{"formula": "CaCoNiGa2", "sg": "P4_2/mmc", "xc": "r2SCAN", "volumetric mass density [g/cm3]": 6.013, "mean nearest-neighbor separation [Å]": 2.499, "unit cell dimension a [Å]": 3.990, "c [Å]": 10.31, "average of the 5 shortest interatomic distances from the Ga site [Å]": 2.414}
{"formula": "Sc5NbRu8In2", "sg": "P2/m", "xc": "r2SCAN", "calculated band-gap energy [eV]": 0.00}
{"formula": "MnFe6", "sg": "C2/m", "case": "+3% uniaxial strain along [010]", "xc": "AM05", "remark": "not the ground state; doubtful", "density of electronic states g(E) within roughly 0.2 eV on either side of the Fermi level [states/eV per atom]": 1.643, "spin polarization near the Fermi level [%]": -4.89, "highest spin magnetic moment among all atomic sites [μB]": 1.024}
{"formula": "C6H4BrNO", "sg": "P2_1/c", "case": "at 4 GPa", "xc": "r2SCAN+D3(BJ)-ATM", "electron effective mass m* [mₑ]": 2.86}
{"formula": "Ag2GeSTe2", "sg": "Cmc2_1", "case": "ε_[100] = +1.6%, uniaxial", "xc": "r2SCAN", "median optical transition energy [eV]": 2.961, "elastic strain energy [meV/atom]": 0.673, "σ (uniaxial, tension positive) [GPa]": 0.499}
{"formula": "Sn2GeSiO8", "sg": "I-4", "xc": "SevenNet-0 (machine-learned potential)", "Voigt–Reuss–Hill shear modulus [GPa]": 43.15, "VRH Young's modulus [GPa]": 119.9, "elastic constant C11 [GPa]": 330.9, "elastic constant C12 [GPa]": 196.3, "elastic constant C13 [GPa]": 124.9, "elastic constant C33 [GPa]": 183.8}
{"formula": "Rb2SiH5F", "sg": "I4mm", "xc": "HSE06", "bulk elastic modulus [GPa]": 17}
{"formula": "PtV2Te6", "sg": "C2/m", "xc": "r2SCAN", "density of electronic states g(E) within roughly 0.2 eV on either side of the Fermi level [states/eV per atom]": 0.638}